Relaxed structures from a DFT study of the gas-phase insertion InF3 + SiF2 → In(SiF3)F2

They can include metastable forms and fragments. Learned potentials proposed many of the starting structures.

A free molecule (5 F, 1 In and 1 Si atoms, singlet), relaxed in ωB97X-D3(BJ):
7
pbc="F F F"
In -1.108 -0.132 -0.752
F -1.647 1.077 -2.167
F -2.452 -1.519 -0.617
F 0.724 1.186 1.773
Si 0.961 0.1 0.65
F 2.188 0.553 -0.236
F 1.335 -1.266 1.349

The reactants' complex (5 F, 1 In and 1 Si atoms, singlet), relaxed in ωB97X-D3(BJ):
7
pbc="F F F"
In -0.625 -0.315 -0.895
F -0.561 1.213 -2.044
F -1.527 -1.978 -1.202
F -0.769 0.173 1.155
F 1.202 -0.707 0.093
Si 0.967 0.071 1.735
F 1.313 1.542 1.158
